{"formula": "hexagonal Al3AgMg3Ge2", "sg": "P-62m, hexagonal", "xc": "r2SCAN", "phonon resistivity ρph perpendicular to c at T = 300 K [uOhm cm]": 24.42, "c-axis electron-phonon resistivity at 300 K [uOhm cm]": 22.95, "EPC constant λ": 0.404, "conduction-electron mean free path at 300 K [nm]": 8.768}
{"formula": "trigonal Zn3Cu2", "sg": "P-3m1, trigonal", "xc": "r2SCAN", "phonon resistivity ρph perpendicular to c at T = 300 K [uOhm cm]": 9.344, "c-axis electron-phonon resistivity at 300 K [uOhm cm]": 10.21, "EPC constant λ": 0.628, "conduction-electron mean free path at 300 K [nm]": 8.799, "experiment": "Cu0.4Zn0.6 (alloy, γ, I-43m): resistivity 12 μΩ cm (298 K, approximate, read from composition curve)"}
{"formula": "HfAu5Al", "sg": "P4/mmm", "xc": "r2SCAN", "phonon resistivity ρph perpendicular to c at T = 300 K [uOhm cm]": 29.29, "c-axis electron-phonon resistivity at 300 K [uOhm cm]": 27.50, "EPC constant λ": 0.668, "conduction-electron mean free path at 300 K [nm]": 4.522}
{"formula": "tetragonal Al3Ru2Ti", "sg": "P4/mmm, tetragonal", "case": "on the lattice of TiCo2Al3", "xc": "r2SCAN", "phonon resistivity ρph perpendicular to c at T = 300 K [uOhm cm]": 11.76, "c-axis electron-phonon resistivity at 300 K [uOhm cm]": 22.63, "EPC constant λ": 0.355, "conduction-electron mean free path at 300 K [nm]": 6.605}
{"formula": "tetragonal Ga3Ru2", "sg": "I4/mmm, tetragonal", "xc": "r2SCAN", "phonon resistivity ρph perpendicular to c at T = 300 K [uOhm cm]": 19.20, "c-axis electron-phonon resistivity at 300 K [uOhm cm]": 47.04, "EPC constant λ": 0.450, "conduction-electron mean free path at 300 K [nm]": 6.705}
{"formula": "tetragonal Ag3CaSi", "sg": "I4mm, tetragonal", "xc": "PBEsol", "phonon resistivity ρph perpendicular to c at T = 300 K [uOhm cm]": 19.13, "c-axis electron-phonon resistivity at 300 K [uOhm cm]": 14.51, "EPC constant λ": 0.437, "conduction-electron mean free path at 300 K [nm]": 7.499}
{"formula": "trigonal V2Ta2CN", "sg": "P3m1, trigonal", "case": "on the lattice of Ta2Nb2CN", "xc": "r2SCAN", "phonon resistivity ρph perpendicular to c at T = 300 K [uOhm cm]": 45.70, "c-axis electron-phonon resistivity at 300 K [uOhm cm]": 40.05, "EPC constant λ": 0.569, "conduction-electron mean free path at 300 K [nm]": 3.526}
{"formula": "tetragonal Au2TiHf", "sg": "P4mm, tetragonal", "xc": "r2SCAN", "phonon resistivity ρph perpendicular to c at T = 300 K [uOhm cm]": 14.81, "c-axis electron-phonon resistivity at 300 K [uOhm cm]": 28.87, "EPC constant λ": 0.257, "conduction-electron mean free path at 300 K [nm]": 8.596}
{"formula": "Ti2PtSi2", "sg": "P4/mbm", "xc": "r2SCAN", "remark": "doubtful", "phonon resistivity ρph perpendicular to c at T = 300 K [uOhm cm]": 97.63, "c-axis electron-phonon resistivity at 300 K [uOhm cm]": 151.7, "EPC constant λ": 0.437, "conduction-electron mean free path at 300 K [nm]": 3.264}
{"formula": "tetragonal Mo4W2TaAg", "sg": "P4/mmm, tetragonal", "xc": "r2SCAN", "phonon resistivity ρph perpendicular to c at T = 300 K [uOhm cm]": 25.70, "c-axis electron-phonon resistivity at 300 K [uOhm cm]": 23.23, "EPC constant λ": 0.421, "conduction-electron mean free path at 300 K [nm]": 5.803}
{"formula": "trigonal WNbCSn", "sg": "P-3m1, trigonal", "xc": "r2SCAN", "phonon resistivity ρph perpendicular to c at T = 300 K [uOhm cm]": 36.21, "c-axis electron-phonon resistivity at 300 K [uOhm cm]": 64.10, "EPC constant λ": 0.868, "conduction-electron mean free path at 300 K [nm]": 3.113}
{"formula": "rhombohedral InCd2N", "sg": "R-3m, rhombohedral", "case": "on the lattice of Mg2InN", "xc": "PBEsol", "phonon resistivity ρph perpendicular to c at T = 300 K [uOhm cm]": 38.32, "c-axis electron-phonon resistivity at 300 K [uOhm cm]": 103.0, "EPC constant λ": 1.174, "conduction-electron mean free path at 300 K [nm]": 4.711}
{"formula": "hexagonal GaNbTiC", "sg": "P63mc, hexagonal", "xc": "r2SCAN", "phonon resistivity ρph perpendicular to c at T = 300 K [uOhm cm]": 23.62, "c-axis electron-phonon resistivity at 300 K [uOhm cm]": 21.17, "EPC constant λ": 0.231, "conduction-electron mean free path at 300 K [nm]": 10.11}
{"formula": "Ta3Ti3N4", "sg": "P4mm", "xc": "r2SCAN", "phonon resistivity ρph perpendicular to c at T = 300 K [uOhm cm]": 34.76, "c-axis electron-phonon resistivity at 300 K [uOhm cm]": 314.6, "EPC constant λ": 0.663, "conduction-electron mean free path at 300 K [nm]": 2.645}
{"formula": "tetragonal Pt3CaB", "sg": "P4mm, tetragonal", "case": "on the lattice of LaPt3B", "xc": "r2SCAN", "phonon resistivity ρph perpendicular to c at T = 300 K [uOhm cm]": 18.29, "c-axis electron-phonon resistivity at 300 K [uOhm cm]": 17.54, "EPC constant λ": 0.370, "conduction-electron mean free path at 300 K [nm]": 9.210}
{"formula": "tetragonal TaYSb", "sg": "P4/nmm, tetragonal", "xc": "r2SCAN", "phonon resistivity ρph perpendicular to c at T = 300 K [uOhm cm]": 16.53, "c-axis electron-phonon resistivity at 300 K [uOhm cm]": 31.45, "EPC constant λ": 0.218, "conduction-electron mean free path at 300 K [nm]": 10.43}
{"formula": "tetragonal AlCoTi", "sg": "I4mm, tetragonal", "case": "-0.5% uniaxial strain along [001]", "xc": "r2SCAN", "phonon resistivity ρph perpendicular to c at T = 300 K [uOhm cm]": 56.97, "c-axis electron-phonon resistivity at 300 K [uOhm cm]": 39.55, "EPC constant λ": 0.601, "conduction-electron mean free path at 300 K [nm]": 3.357}
{"formula": "hexagonal Nb3AsP2", "sg": "P-6m2, hexagonal", "xc": "PBEsol", "remark": "doubtful", "phonon resistivity ρph perpendicular to c at T = 300 K [uOhm cm]": 31.77, "c-axis electron-phonon resistivity at 300 K [uOhm cm]": 14.51, "EPC constant λ": 0.089, "conduction-electron mean free path at 300 K [nm]": 20.97}
{"formula": "rhombohedral V5TaC3", "sg": "R3, rhombohedral", "case": "on the lattice of TaNb5C3", "xc": "r2SCAN", "remark": "doubtful", "phonon resistivity ρph perpendicular to c at T = 300 K [uOhm cm]": 176.2, "c-axis electron-phonon resistivity at 300 K [uOhm cm]": 192.2, "EPC constant λ": 0.576, "conduction-electron mean free path at 300 K [nm]": 1.614}
{"formula": "tetragonal Ga5CoY", "sg": "P4/mmm, tetragonal", "xc": "r2SCAN", "phonon resistivity ρph perpendicular to c at T = 300 K [uOhm cm]": 11.87, "c-axis electron-phonon resistivity at 300 K [uOhm cm]": 25.46, "EPC constant λ": 0.288, "conduction-electron mean free path at 300 K [nm]": 12.11}
{"formula": "eta-Hf3N2", "xc": "r2SCAN", "phonon resistivity ρph perpendicular to c at T = 300 K [uOhm cm]": 36.87, "c-axis electron-phonon resistivity at 300 K [uOhm cm]": 20.32, "EPC constant λ": 0.322, "conduction-electron mean free path at 300 K [nm]": 7.344}
{"formula": "tetragonal AuPtAg2Ba", "sg": "I4mm, tetragonal", "case": "on the lattice of BaMg2PtAu", "xc": "r2SCAN", "phonon resistivity ρph perpendicular to c at T = 300 K [uOhm cm]": 20.86, "c-axis electron-phonon resistivity at 300 K [uOhm cm]": 11.98, "EPC constant λ": 0.259, "conduction-electron mean free path at 300 K [nm]": 13.19}
{"formula": "T′-phase lanthanum cuprate", "case": "+2% biaxial strain in the (001) plane, other dimensions held", "xc": "r2SCAN", "phonon resistivity ρph perpendicular to c at T = 300 K [uOhm cm]": 37.45, "EPC constant λ": 0.283, "conduction-electron mean free path at 300 K [nm]": 7.228}
{"formula": "rhombohedral Sc2AsSe", "sg": "R-3m, rhombohedral", "xc": "r2SCAN", "phonon resistivity ρph perpendicular to c at T = 300 K [uOhm cm]": 17.96, "c-axis electron-phonon resistivity at 300 K [uOhm cm]": 22.47, "EPC constant λ": 0.282, "conduction-electron mean free path at 300 K [nm]": 8.089}